Simulation summary

| formula | case | theory | remark | activation barrier for ferroelectric switching [meV per formula unit] | energy of the switched state relative to the initial state, with the dopant sites unchanged [meV per formula unit] | P_s along c (ΔP/2) [μC/cm2] |
|---|---|---|---|---|---|---|
| polar orthorhombic (Pca21) ZrO2 with Ce on 6.25% of the cation sites | (001) film at +1% biaxial strain, one quasi-random Zr30Ce2O64 cell, uniform polarization reversal through the tetragonal structure | PBEsol | not checked against measurements | 34.2 | 2.4 | 48.0 |